* CaAuAl in P-62m: PBEsol (remark: without LO-TO splitting) top zone-centre optical mode 284 cm⁻¹
* PbSnSTe in Cm: PET-OMat-S (machine-learned potential) (remark: without LO-TO splitting) top zone-centre optical mode 196 cm⁻¹